According to PBEsol, polar orthorhombic (Pca21) ZrO2 with Al on 3.12% of the cation sites, Gd on 3.12% of the cation sites and compensating vacancies on 1.56% of the O sites (stress-free, one quasi-random Zr30AlGdO63 cell) (remark: not checked against measurements) has an orientationally averaged ε_∞ of 5.38.
According to r2SCAN+rVV10, tetragonal (P42/nmc) Hf0.5Zr0.5O2 with Pb on 3.12% of the cation sites and compensating vacancies on 1.56% of the O sites (stress-free, one quasi-random Zr16Hf15PbO63 cell) (remark: not checked against measurements; the cell is held, and may deform if free) has an orientationally averaged ε_∞ of 4.99.